Simulation summary

| formula | space group | method | margin from the conduction edge up to the lowest empty d level by G0W0 from HSE06 [eV] |
|---|---|---|---|
| NiMnF6 | R-3 | spin-polarised G₀W₀@HSE06 | 0.00 |
| Ni2SiO4 spinel | - | spin-polarised G₀W₀@HSE06 | 0.02 |
| monoclinic FeO | C2/c, no. 15 | spin-polarised G₀W₀@HSE06 | 1.17 |
| orthorhombic CaVO3 | Pnma | spin-polarised G₀W₀@HSE06 | 0.00 |
| monoclinic Mn2V3O8 | C2/m, no. 12 | spin-polarised G₀W₀@HSE06 | 0.00 |
| monoclinic Y5Mo2O12 | C2, no. 5 | spin-polarised G₀W₀@HSE06 | 0.00 |